Computed values

Q: What does DD-r2SCAN give for Mo$_\text{i}$ in Si (spin-polarized, total moment 1 μB at charge state +1 and 0 μB at charge state 0) (remark: such values missed their lab check)?
A: The E(q = +1, R$_{eq}$ of q = 0) − E(q = +1, R$_{eq}$ of q = +1) is 0.08 eV, the S$_{HR}$ in charge state +1, from the geometry of charge state 0 is 3.1, the effective phonon energy at charge +1, +1/0 configuration coordinate is 25 meV, the E(q = 0, R$_{eq}$ of q = +1) − E(q = 0, R$_{eq}$ of q = 0) is 0.08 eV, the S$_{HR}$ in charge state 0, from the geometry of charge state +1 is 2.9 and the effective phonon energy at charge 0, +1/0 configuration coordinate is 27 meV.

Q: What does HISS give for B$_\text{Si}$–H$_\text{i}$ in β-Si$_3$N$_4$ (overall spin moment 0 μB when the defect charge is 0, 1 μB when it is -1, metastable arrangement when it is 0) (remark: a lower electronic state was found; one charge is never the lowest (negative U); such values missed their lab check)?
A: The E(q = 0, R$_{eq}$ of q = -1) − E(q = 0, R$_{eq}$ of q = 0) is 5.26 eV.

Q: What does HISS give for Rh$_\text{i}$ in baddeleyite-type HfO$_2$ (spin-polarized, total moment 1 μB at charge state 0 and 0 μB at charge state -1) (remark: one charge is never the lowest (negative U); a lower electronic state was found; such values missed their lab check)?
A: The E(q = 0, R$_{eq}$ of q = -1) − E(q = 0, R$_{eq}$ of q = 0) is 1.33 eV and the E(q = -1, R$_{eq}$ of q = 0) − E(q = -1, R$_{eq}$ of q = -1) is 2.07 eV.

Task: estimate the DD-r2SCAN result for Cu$_\text{Ga}$ in GaN (spin-polarized, total moment 3 μB at charge state +1 and 2 μB at charge state 0) (remark: such values missed their lab check).
Answer: E(q = +1, R$_{eq}$ of q = 0) − E(q = +1, R$_{eq}$ of q = +1) 0.35 eV, S$_{HR}$ in charge state +1, from the geometry of charge state 0 7.4, effective phonon energy at charge +1, +1/0 configuration coordinate 35 meV, E(q = 0, R$_{eq}$ of q = +1) − E(q = 0, R$_{eq}$ of q = 0) 0.37 eV, S$_{HR}$ in charge state 0, from the geometry of charge state +1 7.6 and effective phonon energy at charge 0, +1/0 configuration coordinate 37 meV

Q: What does DD-r2SCAN give for H$_\text{i}$–O$_\text{i}$ in InGaZnO$_4$ (P2/m, monoclinic) (ordered-cation model, N↑ − N↓ equivalent to 1 μB at q = +2 and 0 μB at q = +1, q = +1 not in its lowest-energy configuration but a metastable one) (remark: the pair isn't bound at some charges; from an extrapolated curve; such values missed their lab check)?
A: The E(q = +2, R$_{eq}$ of q = +1) − E(q = +2, R$_{eq}$ of q = +2) is 1.38 eV.

Q: What does HISS give for Cd$_\text{Si}$ in low quartz (SiO$_2$) (spin-polarized, total moment 1 μB at charge state +1 and 0 μB at charge state 0) (remark: it has rearranged away from the named sites; the same atoms are lower as another defect; such values missed their lab check)?
A: The E(q = +1, R$_{eq}$ of q = 0) − E(q = +1, R$_{eq}$ of q = +1) is 1.53 eV, the S$_{HR}$ in charge state +1, from the geometry of charge state 0 is 59, the effective phonon energy at charge +1, +1/0 configuration coordinate is 22 meV, the E(q = 0, R$_{eq}$ of q = +1) − E(q = 0, R$_{eq}$ of q = 0) is 1.70 eV, the S$_{HR}$ in charge state 0, from the geometry of charge state +1 is 54 and the effective phonon energy at charge 0, +1/0 configuration coordinate is 27 meV.

Task: estimate the HSE06 hybrid DFT result for Te$_\text{O}$ in beta-Ga$_2$O$_3$ (C2/m, monoclinic) (on O bonded to 3 Ga at 1.91 Å on average, magnetization 1 μB per cell at charge +1 and 0 μB per cell at charge 0) (remark: one charge is never the lowest (negative U); such values missed their lab check).
Answer: E(q = +1, R$_{eq}$ of q = 0) − E(q = +1, R$_{eq}$ of q = +1) 0.96 eV, S$_{HR}$ in charge state +1, from the geometry of charge state 0 37, effective phonon energy at charge +1, +1/0 configuration coordinate 20 meV, E(q = 0, R$_{eq}$ of q = +1) − E(q = 0, R$_{eq}$ of q = 0) 1.06 eV, S$_{HR}$ in charge state 0, from the geometry of charge state +1 39 and effective phonon energy at charge 0, +1/0 configuration coordinate 22 meV

Q: What does HSE06 hybrid DFT give for Hf$_\text{Al}$ in α-Al$_2$O$_3$ (R-3c, rhombohedral) (spin-polarized, total moment 0 μB at charge state +1 and 1 μB at charge state 0) (remark: such values missed their lab check)?
A: The E(q = +1, R$_{eq}$ of q = 0) − E(q = +1, R$_{eq}$ of q = +1) is 1.11 eV, the S$_{HR}$ in charge state +1, from the geometry of charge state 0 is 14, the effective phonon energy at charge +1, +1/0 configuration coordinate is 67 meV, the E(q = 0, R$_{eq}$ of q = +1) − E(q = 0, R$_{eq}$ of q = 0) is 1.10 eV, the S$_{HR}$ in charge state 0, from the geometry of charge state +1 is 14 and the effective phonon energy at charge 0, +1/0 configuration coordinate is 66 meV.

Q: What does HISS give for Cl$_\text{C}$ in 4H-SiC (hexagonal C site, spin moment 1 μB in charge state +2 and 0 μB in charge state +1) (remark: the spin is unsure; such values missed their lab check)?
A: The E(q = +2, R$_{eq}$ of q = +1) − E(q = +2, R$_{eq}$ of q = +2) is 0.56 eV, the S$_{HR}$ in charge state +2, from the geometry of charge state +1 is 8.3, the effective phonon energy at charge +2, +2/+1 configuration coordinate is 62 meV, the E(q = +1, R$_{eq}$ of q = +2) − E(q = +1, R$_{eq}$ of q = +1) is 0.39 eV, the S$_{HR}$ in charge state +1, from the geometry of charge state +2 is 5.7 and the effective phonon energy at charge +1, +2/+1 configuration coordinate is 61 meV.

Q: What does HSE06 hybrid DFT give for Al$_\text{In}$ in c-In$_2$O$_3$ (In site, CN = 6 (O), d$_{avg}$ = 2.18 Å, M = 1 μB (q = +1), 0 μB (q = 0), metastable at q = +1) (remark: from an extrapolated curve; such values missed their lab check)?
A: The E(q = +1, R$_{eq}$ of q = 0) − E(q = +1, R$_{eq}$ of q = +1) is 0.73 eV and the S$_{HR}$ in charge state +1, from the geometry of charge state 0 is 22.